DFT results

tetragonal WSi2 in I4/mmm, (001) surface, 15.6 Å film by PBEsol => density of electronic states g(E) within roughly 0.2 eV on either side of the Fermi level 0.381 states/eV per atom
Ga3Al2As5 in R3m by PET-OMat-S (machine-learned potential) => volume per atom 23.7 Å^3/atom
BiSbSTe₂, Sb_Te⁰ (next to 1 Bi and 2 Sb) in a sheet, 20 atoms/cell by PBEsol => theoretical maximum bandgap in the neighbourhood of the Fermi energy 0.629 eV, theoretical E_gap (HOMO-LUMO) 0.000 eV
tetragonal Al₄CoIr in P4/mmm, no. 123, V_Al⁰, 24 atoms/cell by PBEsol => density of electronic states g(E) within roughly 0.4 eV on either side of the Fermi level 0.386 states/eV per atom